Within GGA-PBEsol, BaIrGa₂ (space group P6₃/mmc) is found to have a density of states within about 0.2 eV of the Fermi level of 0.807 states/eV per atom, a shear modulus (Hill average) of 27.77 GPa, a Young's modulus (Hill average) of 73.94 GPa, an elastic constant C11 of 131.6 GPa, an elastic constant C12 of 85.91 GPa and an elastic constant C13 of 37.52 GPa.
A neutral arsenic interstitial (Asᵢ) in CsMg₂Zn₂As₃ (space group Pmmm) (simulation box of 32 atoms) was studied in r²SCAN, where its largest shift of a host atom equals 0.620 Å.
A zirconium atom occupying a lanthanum lattice site (ZrLa) in La₂FeSnO₆ (space group R3̄) (1/6 substitution) was studied in optB86b-vdW+U (remark: not the ground state), where its net spin moment of the cell equals 13 μB and its largest spin moment on one atom equals 4.323 μB.
Within GGA-PBEsol, a neutral selenium-on-lead antisite defect (SePb) (next to 2 S, 1 Se and 3 Te) in Pb₅S₂SeTe₂ (space group C2/m) (relative to the pure elements, supercell of 30 atoms) (remark: doubtful) is found to have a defect formation energy of 1.84 eV.
Within BEEF-vdW, the (112̄0) surface plane of In₄NP₃ (space group P3m1) (thickness t = 6.0 Å) (remark: doubtful: it includes the strain energy of another functional's geometry) is found to have a surface energy of 0.56 J/m2.
Within r2SCAN+SOC, the (110) surface plane of Sc₄RhPd₃ (space group P4/mmm) (thickness t = 11.3 Å) (remark: doubtful: it includes the strain energy of another functional's geometry) is found to have a surface energy of 1.35 J/m2.
Rb₂SeF₄Br₂ (space group I4/mmm) was studied in r²SCAN, where its lattice constant a equals 7.189 Å and its lattice constant c equals 9.043 Å.
A neutral sulfur interstitial (Sᵢ) in InGa₃S₄ (space group R3m) (relative to the pure elements, supercell of 32 atoms) was studied in r2SCAN+D3(BJ)-ATM, where its defect formation energy equals 1.90 eV.
Within LDA, the (001) surface of WPd4 (space group I4/m) (7.6 Å film) is found to have a calculated band gap of 0.00 eV.
Within DSH, Bi₂Ge₃O₉ (space group P6₃/m) is found to have a calculated widest gap near the Fermi level of 6.041 eV and a calculated gap between filled and empty levels of 6.041 eV.
A neutral boron-on-beryllium antisite defect (BBe) in BaBe₂ZnB₂O₆F₂ (space group P3̄) (simulation box of 42 atoms) was studied in GGA-PBEsol, where its calculated widest gap near the Fermi level equals 4.921 eV and its calculated gap between filled and empty levels equals 0.000 eV.
The neutral silver vacancy (VAg) in BaAgBiS₃ (space group P2₁/m) (relative to the pure elements, supercell of 24 atoms) was studied in GGA-PBEsol, where its defect formation energy equals 0.82 eV.
A germanium atom occupying a silicon lattice site (GeSi) in WRu₃Si₂ (space group P4/mmm) (doped with 12.5% germanium) was studied in HSE, where its density of states within about 0.4 eV of the Fermi level equals 0.303 states/eV per atom.
Nb substituting for Si in 1T-SiTe2 (space group P-3m1) (1 in 18) was studied in optB88-vdW, where its substitution energy equals -1.31 eV.
A chromium atom occupying an iron lattice site (CrFe) (site 4 of 4) in Fe₄PtPd₂Ni₃ (space group P4mm) (doped with 25% chromium) was studied in optB86b-vdW, where its density of states within about 0.4 eV of the Fermi level equals 1.104 states/eV per atom, its spin polarisation near the Fermi level equals -28.24 %, its net spin moment of the cell equals 10.21 μB and its largest spin moment on one atom equals 2.813 μB.
Within r²SCAN, the (101̄1) surface plane of Zr₂N₂Se (space group P6₃/mmc) (thickness t = 6.1 Å) is found to have a calculated smallest direct gap of 1.159 eV.